DFT results

DFT-PBEsol gives CuLiP2 (C2/m) a formation energy from the elements of -0.16 eV atom⁻¹. vdW-DF3-opt2 gives AlRhI6 (C2) (remark: doubtful: it includes the strain energy of another functional's geometry) a formation energy from the elements of -0.83 eV atom⁻¹. RPA@r2SCAN gives SnZnTi2 (P4/mmm) a formation energy from the elements of -0.33 eV atom⁻¹. r2SCAN+D3(BJ)-ATM gives Zn3HgSeTe3 (R3m) a formation energy from the elements of -0.48 eV atom⁻¹. DFT-PBEsol predicts that Mg2SrTeO6 (R-3) has a formation energy from the elements of -2.17 eV atom⁻¹. optB88-vdW predicts that PbCdAsSb (Cc) has a formation energy from the elements of 0.04 eV atom⁻¹. BEEF-vdW predicts that InAl2RhMg2 (C2/m) has a formation energy from the elements of -0.27 eV atom⁻¹. DFT-r2SCAN gives Ba4MgIn (P4/mmm) a formation energy from the elements of -0.23 eV atom⁻¹. PET-OMAD-S (machine-learned potential) predicts that Tl2Al2SSe3 (P3m1) has a formation energy from the elements of -0.71 eV atom⁻¹. WC predicts that KRb3Se2 (P-4m2) has a formation energy from the elements of -1.07 eV atom⁻¹. DFT-PBEsol gives Al4InSb5 (I-4) a formation energy from the elements of -0.11 eV atom⁻¹. LAK predicts that Al3InTe4 (I-42m) (remark: doubtful: it includes the strain energy of another functional's geometry) has a formation energy from the elements of 0.02 eV atom⁻¹. DFT-r2SCAN predicts that YAuSi (P-62m) has a formation energy from the elements of -0.86 eV atom⁻¹. rVV10 predicts that ZrV2S2Se4 (C2) has a formation energy from the elements of -0.94 eV atom⁻¹. DFT-r2SCAN predicts that Cu3ReV4As4 (I4mm) has a formation energy from the elements of -0.25 eV atom⁻¹. rMS-RPBEl predicts that Au2PdIn (I4/mmm) (remark: doubtful: it includes the strain energy of another functional's geometry) has a formation energy from the elements of -0.29 eV atom⁻¹. DFT-r2SCAN predicts that MnPt5 (Cmmm) has a formation energy from the elements of -0.36 eV atom⁻¹. OFR2 gives GaCoRuGe (F-43m) a formation energy from the elements of -0.17 eV atom⁻¹. DFT (LDA) gives MgLaPd2Si (I-4m2) a formation energy from the elements of -0.73 eV atom⁻¹. DFT (LDA) predicts that CaAuAgSiGe (C2221) (remark: doubtful: it includes the strain energy of another functional's geometry) has a formation energy from the elements of -0.47 eV atom⁻¹. RPA@r2SCAN predicts that TiW2 (Fd-3m) has a formation energy from the elements of 0.08 eV atom⁻¹. LAK predicts that PbSn5Te6 (P-31m) has a formation energy from the elements of -0.16 eV atom⁻¹. PET-OMat-S (machine-learned potential) predicts that Cu2ZnSiS4 (Pc) has a formation energy from the elements of -0.56 eV atom⁻¹. DFT-r2SCAN gives In3Ni2Co (P4/mmm) a formation energy from the elements of -0.02 eV atom⁻¹.